Simulation summary

Q: What does r²SCAN with semicore states give for a Zn atom (bonded to 4 O at 1.89 to 2.14 Å) in amorphous ternary oxide containing gallium and zinc in a mole ratio of 1 to 1 (quenched, defect-free, sample ID 3) (remark: such values missed their lab check; a learned potential made the glass)?
A: The C_Q(⁶⁷Zn) is 18.3 MHz.

Q: What does r2SCAN give for a Zn atom (bonded to 4 O; 3.47 Å from the defect) at interstitial H (charge -1; as a hydroxyl; nearest metals Ga at 2.5 Å, Zn at 2.7 Å, Ga at 2.8 Å, Zn at 2.9 Å and In at 2.9 Å) in amorphous In-Ga-Zn oxide (In:Ga:Zn = 1:3:6) (remark: such values missed their lab check; a learned potential made the glass; metals trap two of the electrons, and in HSE06 such forms are almost never as stable as charge +1; includes a lasting rearrangement of the glass)?
A: The C_Q(⁶⁷Zn) is 18.7 MHz and the quadrupolar asymmetry is 0.64.

Task: estimate the LAK on r²SCAN geometries result for a Zn atom (bonded to 4 O at 1.96 to 2.02 Å) in amorphous ternary oxide containing gallium and zinc in a mole ratio of 1 to 5 (quenched, defect-free, sample ID 7) (remark: such values missed their lab check; a learned potential made the glass).
Answer: C_Q(⁶⁷Zn) 29.0 MHz

Task: estimate the r2SCAN result for a Zn atom (bonded to 4 O; 4.00 Å from the defect) at interstitial H (charge -1; as a hydroxyl; nearest metals Zn at 2.2 Å, Zn at 2.5 Å, Zn at 2.6 Å, In at 2.8 Å and In at 2.9 Å) in amorphous In-Zn oxide (In:Zn = 1:2) (remark: such values missed their lab check; a learned potential made the glass; it may ionize in a larger cell; metals trap two of the electrons, and in HSE06 such forms are almost never as stable as charge +1; the sign means little, as η is near 1).
Answer: C_Q(⁶⁷Zn) 19.5 MHz and quadrupolar asymmetry 0.91

Task: estimate the LAK on r²SCAN geometries result for a Zn atom (bonded to 4 O; 3.28 Å from the defect) at an O vacancy holding one H (charge +1; as H on metal; the missing O was bonded to 1 Ga and 2 Zn; nearest metals Ga at 1.7 Å, Zn at 1.9 Å, Zn at 3.3 Å, Zn at 3.3 Å and Ga at 3.3 Å) in amorphous ternary oxide containing gallium and zinc in a mole ratio of 1 to 2 (remark: such values missed their lab check; a learned potential made the glass).
Answer: C_Q(⁶⁷Zn) 17.9 MHz

Task: estimate the LAK on r²SCAN geometries result for a Zn atom (bonded to 4 O; 2.67 Å from the defect) at interstitial H (charge -1; as H on metal; nearest metals Zn at 1.6 Å, Zn at 1.7 Å, Zn at 2.7 Å, In at 2.9 Å and Zn at 3.2 Å) in amorphous ternary oxide containing indium and zinc in a mole ratio of 1 to 3 (remark: such values missed their lab check; a learned potential made the glass; usually not the lowest form at this charge; includes a lasting rearrangement of the glass).
Answer: C_Q(⁶⁷Zn) -8.1 MHz

Task: estimate the r2SCAN result for a Zn atom (bonded to 4 O; 3.19 Å from the defect) at interstitial H (charge -1; as H on metal; nearest metals Zn at 1.7 Å, Zn at 1.7 Å, Zn at 1.9 Å, Zn at 3.1 Å and Zn at 3.2 Å) in amorphous ternary oxide containing indium and zinc in a mole ratio of 1 to 5 (remark: such values missed their lab check; a learned potential made the glass; usually not the lowest form at this charge).
Answer: C_Q(⁶⁷Zn) 8.7 MHz and quadrupolar asymmetry 0.67

Q: What does r2SCAN give for a Zn atom (bonded to 4 O; 3.72 Å from the defect) at interstitial H (charge -1; as H on metal; nearest metals In at 1.7 Å, Zn at 1.8 Å, In at 2.1 Å, In at 3.3 Å and In at 3.4 Å) in amorphous ternary oxide containing indium and zinc in a mole ratio of 2 to 1 (remark: such values missed their lab check; a learned potential made the glass; usually not the lowest form at this charge)?
A: The C_Q(⁶⁷Zn) is 41.8 MHz and the quadrupolar asymmetry is 0.03.